First-principles data

Formula & Symmetry & Case & Functional & Remark & Isotropic ⁹⁹Tc hyperfine coupling a [MHz] & Axial ⁹⁹Tc hyperfine coupling b (A∥ = a + 2b) [MHz] \\
\hline
InGaZnO4 & P2/m & Tc on Ga's site, Ga and Zn ordered in rows, charge +2, spin 1, about Cs symmetry, nucleus: Tc with 5 O at 1.78 to 2.10 Å, part of the defect and with the most spin & r²SCAN on HSE06 geometries & transition-metal guests' couplings missed their lab check; the orbital term is left out, and may be large & -312 & 59.3 \\
Si & - & substitutional technetium (TcSi), charge 0, spin 1/2, about D2d symmetry, nucleus: Tc with 4 Si at 2.37 Å, part of the defect and with the most spin & r²SCAN on HSE06 geometries & transition-metal guests' couplings missed their lab check; the orbital term is left out, and may be large & -122 & 73.2 \\